Simulation summary

Q: What does ωB97M-V//ωB97X-D3(BJ) give for gaseous SiH(SiH3)2 (name: hydridobis(silyl)silicon) (remark: not checked against measurements)?
A: The vertical IP is 7.88 eV, the VEA is 1.47 eV, the adiabatic electron affinity (AEA) is 2.24 eV and the vertical photodetachment energy of the anion is 2.95 eV.

Task: estimate the RPBE result for interstitial H at the Σ3 (112)[1-10] symmetric tilt grain boundary in L12 Al3Sc (area per solute atom of 1.64 nm²) (remark: not checked against measurements).
Answer: ΔE<sub>seg</sub> for the preferred segregation site, vs an interstitial site in bulk Al<sub>3</sub>Sc (<0 = bound) -0.68 eV

Task: estimate the r²SCAN + T-matrix and Boltzmann transport result for Sn<sub>C</sub> in C [#227] (with 1 × 10²⁰ cm⁻³ of charge-neutral defects) (remark: this method missed its lab check).
Answer: phonon thermal conductivity at 200 K 624 W/m·K, phonon thermal conductivity at 400 K 432 W/m·K and phonon thermal conductivity at 600 K 394 W/m·K

Q: What does DFT (r2SCAN) give for Cu on Ge's site in diamond-cubic Ge [Fd-3m] (net spin 1 μB at charge -2 and 0 μB at charge -3) (remark: one charge would lose its carrier to a band)?
A: The configuration-coordinate difference ΔQ between the q = -2 and q = -3 equilibrium geometries is 1.52 amu^½ Å and the largest single-atom relaxation between charge states -2 and -3 is 0.05 Å.

Q: What does rev-vdW-DF2 give for Hf(NEtMe)4 adsorbed on W(110), with half a layer of O in threefold hollows (2×1) (coverage 0.59 per nm², intact) (remark: partly dissociated, with a bond stretched by over 18%; at best metastable, as a reacted form is lower in r2SCAN+rVV10)?
A: The shortest Hf-O bond length between adsorbate and surface is 2.22 Å.

Q: What does scalar-relativistic r²SCAN give for an isolated pair of neutral F and Ca atoms (lowest electronic state found, classical scattering by the repulsive part of the potential, Ca striking F at rest, by laboratory energy) (remark: not checked against measurements)?
A: The nuclear stopping cross section per target atom at a projectile energy of 311 eV is 300 eV Å², the nuclear stopping cross section per target atom at a projectile energy of 933 eV is 521 eV Å², the nuclear stopping cross section per target atom at a projectile energy of 3110 eV is 822 eV Å² and the nuclear stopping cross section per target atom at a projectile energy of 9329 eV is 991 eV Å².

Task: estimate the DFT (LDA) result for yttrium-doped wurtzite Al<sub>0.75</sub>Sc<sub>0.25</sub>N (8.33% of cation sites) ((0001)-oriented film at +2% epitaxial strain, biaxial, one Al<sub>32</sub>Sc<sub>12</sub>Y<sub>4</sub>N<sub>48</sub> special quasirandom structure, uniform switching through the hexagonal layered (h-BN-type) phase) (remark: not checked against measurements).
Answer: switching barrier E<sub>b</sub> 115.8 meV per formula unit and reaction energy of polarization switching, E<sub>final</sub> − E<sub>initial</sub>, without dopant rearrangement 13.0 meV per formula unit

Task: estimate the transition-state theory on ωB97M-V//r²SCAN+rVV10 result for the reaction SiMe2(tBu)(NMe2) → SiMe2(tBu)* + NMe2* (SiMe2(tBu)(NMe2) = (tert-butyl)(dimethylamino)dimethylsilane) on amorphous Al<sub>2</sub>O<sub>3</sub> surface bearing 7.2 OH groups per nm² (at a gas pressure of 10 Pa, in a 1.11 nm² simulation cell) (remark: r2SCAN+rVV10 missed its lab check on sticking probabilities; a lower path may exist; one patch of a glass that a learned potential made; other bonds change too; the slab has a lower form; with estimated vibrations).
Answer: log10(r<sub>net</sub> / s⁻¹) per site at 150 °C, competing reactions neglected -16.9, log10(r<sub>net</sub> / s⁻¹) per site at 250 °C, competing reactions neglected -14.4, log10(r<sub>net</sub> / s⁻¹) per site at 350 °C, competing reactions neglected -12.7 and log10(r<sub>net</sub> / s⁻¹) per site at 450 °C, competing reactions neglected -11.5